First-principles data

With PET-OMat-S (machine-learned potential), we obtain for a Hg-on-Zn substitution in In2NiRh4Zn (P4/mmm, No. 123) (1/4 substitution) a substitution energy of 1.34 eV.
With r2SCAN, we obtain for Li substituting for Ge (site 1 of 2) in Ge3N4 (P31c) (1 in 12) a lattice constant a of 8.247 Å, a lattice constant c of 5.967 Å, a mean distance from the doped site to its 4 nearest neighbours of 1.932 Å and a change in volume per atom of 1.303 %.
Calculations on Co6IrPt (P-6m2, No. 187) with PBEsol yield a density of states within about 0.4 eV of the Fermi level of 1.113 states/eV per atom, a spin polarisation near the Fermi level of -15.84 % and a largest spin moment on one atom of 1.679 μB.
With optPBE-vdW, we obtain for a Ti-on-Hf substitution (13-fold site) in AuHf4Rh (P4/mmm, No. 123) (1/16 substitution) a density of states within about 0.4 eV of the Fermi level of 0.621 states/eV per atom.
Calculations on a (100) slab of BeNaP (P4/nmm, No. 129) (13.1 Å thick layer) with rMGGAC yield an ionization potential of 3.94 eV.
With r2SCAN, we obtain for a (11-20) slab of Al4CdSSb4 (R3m, No. 160) (4.3 Å thick layer) an ionization potential of 5.48 eV.
With r2SCAN, we obtain for a neutral Pd monovacancy (next to 6 In and 6 Pd) in InPd2 (C2/m, No. 12) (36-atom simulation cell, Pd-rich chemical potentials) a formation energy of 1.37 eV.
With r2SCAN, we obtain for a Ta-on-Nb substitution (next to 12 Co and 4 Nb) in Co8Nb3Ti (P3m1, No. 156) (1/9 substitution) (remark: doubtful) a substitution energy of -0.08 eV.